At the r²SCAN level, K2NbF7 (space group P21/c) shows a ΔHf of -3.38 eV/atom.
At the r2SCAN+rVV10 level, Gd₃NTe₃ (space group P2₁/c, #14) shows a ΔHf of -1.74 eV/atom.
According to r²SCAN, RhTe2 (space group Pa-3) has a ΔHf of -0.43 eV/atom.
According to r²SCAN, Ba₂BiZnO₆ (space group Fm-3m, #225) has a ΔHf of -1.90 eV/atom.
According to r²SCAN, Ag₂CdSiSe₂S₂ (space group C2, #5) has a ΔHf of -0.50 eV/atom.
According to r²SCAN, Ti₈NiPt₈Ge₈ (space group F-43m, #216) has a ΔHf of -0.89 eV/atom.
According to r²SCAN, Lu₂SCl₄ (space group P-1, #2) has a ΔHf of -2.47 eV/atom.
According to r2SCANh, NiGa₁₆TiSn₆O₄₀ (space group P1, #1) has a ΔHf of -1.95 eV/atom.